compound, symmetry, system, theory, remark, electron affinity [eV], experiment
PAsO4, Pnma, "sheet, 2 layers", HSE06@PBE, -, 4.11, -
BiSb3Se3Te3, "Cm, no. 8", "freestanding sheet, 1L", LDA, -, 4.98, -
HfSSe, P3m1, "sheet, 3 layers", PBE+D3(BJ), -, 5.09, -
HgPbS2(11-20) surface, "R3m, no. 160", thickness t = 6.1 Å, r²SCAN, -, 3.90, -
Br4CoNi, "C2/m, no. 12", "freestanding sheet, 2-layer slab", GGA-PBEsol, -, 5.74, -
LiF, -, "(001) film, about 10 Å thick", MS2, -, 0.62, -
HfO2(010) surface, "P21212, no. 18", thickness t = 7.7 Å, HSE06@PBE, -, 1.54, HfO2 (phase not stated): electron affinity 2.7 eV
Sb3ScSe2Te4, "Pm, no. 6", "freestanding sheet, 2-layer slab", PBE+D3(BJ), doubtful, 4.94, -
ordered CdSe0.2Te0.8(010) surface, "R3m, no. 160", thickness t = 4.6 Å, GGA-PBEsol, -, 3.54, -
CdN2Si(11-20) surface, "R3m, no. 160", thickness t = 9.4 Å, GGA-PBE, -, 4.59, -
antifluorite Li2Te, Fm-3m, "(110) surface, 11.5 Å film", GGA-PBEsol, -, 2.56, -
GeSb2SeTe3, -, "neutral Te antisite on the Se site in a sheet, 28-site supercell", GGA-PBEsol, doubtful, 4.03, -
hexagonal diamond Si(0001) surface, -, "hydrogen-terminated film, 9.5 Å thick", HSE06@PBE, -, 3.46, -
ordered In0.6Al0.4P0.6As0.4(11-20) surface, "R3m, no. 160", thickness t = 6.2 Å, WC, -, 4.64, -
ordered Sn0.25Si0.75(11-20) surface, "P3m1, no. 156", "hydrogen-terminated film, 6.0 Å thick", LAK, -, 2.77, -
MoSSe, -, sheet, HSEsol, doubtful, 4.26, -